{"compound": "BaCu₃Si₂", "space_group": "C2/m, monoclinic", "method": "r²SCAN", "magnetic moment per atom [μB per atom]": 0.00}
{"compound": "Ca₂MgPd₂", "space_group": "Immm, orthorhombic", "method": "r²SCAN", "calculated bandgap energy [eV]": 0.00}
{"compound": "K₂SiS₃", "space_group": "C2/m, monoclinic", "method": "HSE", "calculated bandgap energy [eV]": 3.83}
{"compound": "Sc₅HfN₄", "space_group": "C2/m, monoclinic", "method": "GGA-PBEsol", "ρ_calc [g cm⁻³]": 5.58, "energy above the convex hull of competing phases [meV atom⁻¹]": 21, "D(E_F) [per eV per atom]": 0.34}